First-principles data

When Al₂SiSe [I4̄2d] is calculated with AFQMC on cohesion (with the RPA's size correction), the cohesive energy by AFQMC is 4.02 eV per atom and the share of the cohesive energy that comes from correlation is 37 %. We ran AFQMC on cohesion (with the RPA's size correction) on Li₂Cd₂O₃ [R3̄m] and found that its cohesive energy by AFQMC is 3.55 eV per atom and its share of the cohesive energy that comes from correlation is 44 %. We ran AFQMC on cohesion (with the RPA's size correction) on ZnTe (zinc telluride) [P6₄22] and found that its cohesive energy by AFQMC is 2.336 eV per atom and its share of the cohesive energy that comes from correlation is 53 %. In experiments on ZnTe (F-43m), the cohesive energy is 2.28 eV per atom (heats of formation). We ran AFQMC on cohesion (with the RPA's size correction) on AlSiCN [Pmn21] and found that its cohesive energy by AFQMC is 6.11 eV per atom and its share of the cohesive energy that comes from correlation is 33 %. When PbSnO₄ [I4̄] is calculated with AFQMC on cohesion (with the RPA's size correction), the cohesive energy by AFQMC is 4.039 eV per atom and the share of the cohesive energy that comes from correlation is 57 %. We ran AFQMC on cohesion (with the RPA's size correction) on AgPtO₂ [P2/m] and found that its cohesive energy by AFQMC is 3.992 eV per atom and its share of the cohesive energy that comes from correlation is 64 %. We ran AFQMC on cohesion (with the RPA's size correction) on CsLiZnO₂ [C2/c] and found that its cohesive energy by AFQMC is 3.501 eV per atom and its share of the cohesive energy that comes from correlation is 46 %. When MgPtO₃ [R3c] is calculated with AFQMC on cohesion (with the RPA's size correction), the cohesive energy by AFQMC is 4.686 eV per atom and the share of the cohesive energy that comes from correlation is 52 %. We ran AFQMC on cohesion (with the RPA's size correction) on CaBe2P2 [P-3m1] and found that its cohesive energy by AFQMC is 4.05 eV per atom and its share of the cohesive energy that comes from correlation is 35.8 %. We ran AFQMC on cohesion (with the RPA's size correction) on CuGaSnSe4 [I-4] and found that its cohesive energy by AFQMC is 3.44 eV per atom and its share of the cohesive energy that comes from correlation is 49.6 %. We ran AFQMC on cohesion (with the RPA's size correction) on CdAs₂ (cadmium diarsenide) [I4₁22] and found that its cohesive energy by AFQMC is 2.41 eV per atom and its share of the cohesive energy that comes from correlation is 70.2 %. When MgAu₂SnS₄ [P4̄2m] is calculated with AFQMC on cohesion (with the RPA's size correction), the cohesive energy by AFQMC is 3.48 eV per atom and the share of the cohesive energy that comes from correlation is 47 %.